DFT results

| crystal | space group | system | functional | remark | result |
|---|---|---|---|---|---|
| L12 FePd3 | Pm-3m | vanadium at the Fe position, site fraction 1/8 | r2SCAN | - | mean density of states in a window of roughly ±0.4 eV centred on EF 0.713 states/eV per atom; spin polarization P close to the Fermi level -28.03 %; largest on-site spin moment 3.624 Bohr magnetons |
| CoGe2RuSr | I-4m2 | - | r2SCAN | - | volume per atom 18.4 Å^3/atom |
| CoHfNiSi3 | R3m | point defect Pt_Ni, site fraction 1/4 | r2SCAN+rVV10 | doubtful: the average over energy may be far from the value at the Fermi level itself, and can even change the other way | mean density of states in a window of roughly ±0.4 eV centred on EF 0.313 states/eV per atom |
| CdPbS3Sn | P3m1 | neutral point defect Cd_Pb, 24-atom simulation cell | HSE06 | - | mean outward relaxation of the nearest neighbours around the defect -0.146 Å; greatest distance moved by any host atom 0.200 Å |
| V4CrMn | P4/mmm | - | r2SCAN | - | lattice constant a 2.890 Å; unit-cell parameter c 8.865 Å; mass per unit volume 6.967 g/cm^3; average nearest-neighbour interatomic distance 2.485 Å; mean interatomic distance between vanadium and its 14 nearest neighbouring atoms 2.696 Å |
| Ag2SeSiTe2 | Cmc21 | (010) surface, 3.7-Å-thick slab | HISS | - | electron affinity (EA) 3.41 eV |
| Ge2Si13As | P1 | close pair | r2SCAN | - | calculated highest occupied to lowest unoccupied eigenvalue gap 0.045 eV |
| InPd | - | (001) slab, around 10 angstroms thick, outermost indium swapped out for tin | GAM | doubtful | mean density of states in a window of roughly ±0.2 eV centred on EF 0.374 states/eV per atom |
| AsHf2 | P-62m | (10-10) surface, 18.7-Å-thick slab | TASK | - | calculated bandgap 0.00 eV |
| WCo3 | Pmmn | (100) surface, 4.0 Å film | PBEsol | - | WF 5.10 eV |
| BaMg2As2O8 | R-3 | W substituting for As, 1 in 8 | HSE06 | - | calculated largest Eg near the Fermi energy 4.496 eV; calculated highest occupied to lowest unoccupied eigenvalue gap 1.264 eV; cell spin magnetic moment 1 Bohr magnetons; largest on-site spin moment 0.727 Bohr magnetons |
| RuSc2Sn | P4/mmm | (110) surface, 6.8-Å-thick slab | r2SCAN+SOC | - | WF 4.03 eV |
| CaMg4Ge3 | P4/mmm | - | rVV10 | - | mean density of states in a window of roughly ±0.4 eV centred on EF 0.216 states/eV per atom |
| Ni4PdS8 | F-43m | - | WC | - | calculated bandgap 0.00 eV |
| InNi2Sn2 | Pmmn | (100) surface, 4.4-Å-thick slab | r2SCAN | - | average nearest-neighbour interatomic distance 2.588 Å; distance between the top and bottom atomic planes of the slab 2.489 Å; minimum atomic pair distance r_min 2.567 Å |
| AuCaSeTe2Y | Cmcm | - | LC-ωPBE | - | calculated largest Eg near the Fermi energy 5.693 eV; calculated highest occupied to lowest unoccupied eigenvalue gap 5.693 eV |